Computed values

compound, space group, case, theory, remark, result
Sc₂PtAl₄Pb₂, "I4/mmm, #139", -, TPSS, -, density of states within about 0.2 eV of the Fermi level 0.399 states/eV per atom
Rh3Ni2Cu, P3m1, -, vdW-DF, -, density of states within about 0.2 eV of the Fermi level 1.477 states/eV per atom; spin polarisation near the Fermi level -17.44 %; largest spin moment on one atom 0.728 μB
PtCoGa, "C2/m, #12", -, LDA, -, density of states within about 0.2 eV of the Fermi level 1.082 states/eV per atom; spin polarisation near the Fermi level -63.03 %; largest spin moment on one atom 1.244 μB
BaLaCoRuO₆, "I-4, #82", -, mBEEF, -, density of states within about 0.2 eV of the Fermi level 0.237 states/eV per atom; spin polarisation near the Fermi level -99.51 %; largest spin moment on one atom 2.721 μB
NbMoS₄, "R3m, #160", under 1.5 GPa, vdW-DF2, -, density of states within about 0.2 eV of the Fermi level 0.473 states/eV per atom
CoPtCuAl₅, "P4mm, #99", -, SCAN, -, density of states within about 0.2 eV of the Fermi level 0.321 states/eV per atom; spin polarisation near the Fermi level 7.34 %; largest spin moment on one atom 0.862 μB
Ti₆Y₂N, "P-3m1, #164", under 4.5 GPa, HSE, -, density of states within about 0.2 eV of the Fermi level 0.585 states/eV per atom
NbW₂Mo₄, "C2/m, #12", under 16 GPa, SOGGA, -, density of states within about 0.2 eV of the Fermi level 0.476 states/eV per atom
Ti₂NbCu₆, "P6/mmm, #191", -, LAK, -, density of states within about 0.2 eV of the Fermi level 0.482 states/eV per atom
Y₂IrPd₃, "R-3m, #166", -, WC, -, density of states within about 0.2 eV of the Fermi level 0.768 states/eV per atom
Ta₆InBi, "Pm-3, #200", -, HSE12s, -, density of states within about 0.2 eV of the Fermi level 0.731 states/eV per atom
Cu7In, Fm-3m, -, GGA-PBEsol, -, density of states within about 0.2 eV of the Fermi level 0.250 states/eV per atom
PtAgCuAl₅, "P3m1, #156", -, HSE, -, density of states within about 0.2 eV of the Fermi level 0.197 states/eV per atom
Pt₂NiSi, "Fmmm, #69", -, v2-sregTM, "doubtful: the average over energy may be far from the value at the Fermi level itself, and can even change the other way", density of states within about 0.2 eV of the Fermi level 0.379 states/eV per atom
YNiAg, Pmma, -, LDA, -, density of states within about 0.2 eV of the Fermi level 0.749 states/eV per atom
HfPo, "F-43m, #216", -, OFR2, -, density of states within about 0.2 eV of the Fermi level 1.946 states/eV per atom; energy relative to the NiAs type structure 835.6 meV/atom
NiCuAl, "Imma, #74", under 6 GPa, rVV10, -, density of states within about 0.2 eV of the Fermi level 0.506 states/eV per atom
TiNiCu2, P21/m, -, GGA-PBEsol, -, density of states within about 0.2 eV of the Fermi level 0.682 states/eV per atom
PdAuAg2Sn6, P2, "+1.6% uniaxial strain along [100], other dimensions held", r²SCAN, -, "density of states within about 0.2 eV of the Fermi level 0.387 states/eV per atom; energy relative to the unstrained cell 1.565 meV/atom; uniaxial stress, positive in tension 1.384 GPa"
Mg₂CoZn₃, "R-3m, #166", -, GGA-PBEsol, -, density of states within about 0.2 eV of the Fermi level 0.508 states/eV per atom; shear modulus (Hill average) 58.21 GPa; Young's modulus (Hill average) 145.3 GPa; elastic constant C11 167.5 GPa; elastic constant C12 62.13 GPa; elastic constant C13 51.13 GPa
Zr₄Cd, "C2/m, #12", -, r²SCAN, -, density of states within about 0.2 eV of the Fermi level 0.980 states/eV per atom
U3Si, I4/mcm, "+3.6% biaxial strain in the (100) plane, other dimensions held", GAM, -, density of states within about 0.2 eV of the Fermi level 2.820 states/eV per atom
manganese (Mn), "P6₃/mmc, #194", -, r²SCAN, -, density of states within about 0.2 eV of the Fermi level 1.240 states/eV per atom
Sc5Ir4Pd, P4/mmm, -, BEEF-vdW, -, density of states within about 0.2 eV of the Fermi level 0.314 states/eV per atom
ordered BaMg₀.₇₅Zn₀.₂₅, "P4/mmm, #123", -, AM05, -, density of states within about 0.2 eV of the Fermi level 0.830 states/eV per atom
Cd₃BeS₃Se, "P4/mmm, #123", -, MS2, -, density of states within about 0.2 eV of the Fermi level 0.084 states/eV per atom
CrPd₅Cu₂, "I4/mmm, #139", fixed CrNi₅Cu₂ cell, HSE, doubtful: it relaxed to a cell whose proportions differ from the given one's by over 8%, density of states within about 0.2 eV of the Fermi level 0.423 states/eV per atom; spin polarisation near the Fermi level 33.55 %; largest spin moment on one atom 3.482 μB
YbCo₂Ga₂, "I4/mmm, #139", (001) plane strained biaxially by -3%, GGA-PBEsol, "doubtful: the average over energy may be far from the value at the Fermi level itself, and can even change the other way", density of states within about 0.2 eV of the Fermi level 2.114 states/eV per atom
In₃GaNAs₃, "R3m, #160", -, SOGGA, -, density of states within about 0.2 eV of the Fermi level 0.128 states/eV per atom
In₃Te₂, "R-3m, #166", under 3 GPa, GGA-PBEsol, -, density of states within about 0.2 eV of the Fermi level 0.316 states/eV per atom
Ti₂CoCu, "I4/mmm, #139", -, r2SCAN+rVV10, -, density of states within about 0.2 eV of the Fermi level 0.763 states/eV per atom; spin polarisation near the Fermi level -0.23 %; largest spin moment on one atom 0.765 μB
BaAu₂AlSn, "P4/nmm, #129", under 2 GPa, r²SCAN, -, density of states within about 0.2 eV of the Fermi level 0.510 states/eV per atom